[r²SCAN with HSE06's shift] amorphous WTiTeOx (W:Ti:Te = 33:16:51) (remark: a learned potential made the glass): calculated Tauc gap = 3.572 eV, n at 633 nm = 2.144
[r²SCAN with HSE06's shift] amorphous Si-Al-O-N (cation ratio Si:Al = 82:18, N/(N+O) = 0.67) (remark: a learned potential made the glass): calculated Tauc gap = 4.999 eV, n at 633 nm = 1.894
[r²SCAN with HSE06's shift] amorphous HfTaSiLaOx (Hf:Ta:Si:La = 56:20:14:10) (remark: a learned potential made the glass): calculated Tauc gap = 5.242 eV, n at 633 nm = 1.994
[r²SCAN with HSE06's shift] amorphous Ge–As–Se (38 at.% Ge, 28 at.% As and 34 at.% Se) (remark: a learned potential made the glass; this method failed a lab check: Tauc gap, between like materials): calculated Tauc gap = 0.838 eV